DFT results

At the r2SCAN meta-GGA level, the lithium hafnium fluoride Li₂HfF₆ (No. 162) shows a constant-volume specific heat capacity at 298 K of 0.605 J/(g K).
At the r2SCAN meta-GGA level, Al₂Cs₂As₂O₇ (No. 44) shows a constant-volume specific heat capacity at 298 K of 0.417 J/(g K).
At the r2SCAN meta-GGA level, ZnNa₂SiO₄ (No. 7) shows a constant-volume specific heat capacity at 298 K of 0.726 J/(g K).
According to r2SCAN meta-GGA, the strontium zinc arsenide SrZn₂As₂ (No. 164) has a constant-volume specific heat capacity at 298 K of 0.325 J/(g K).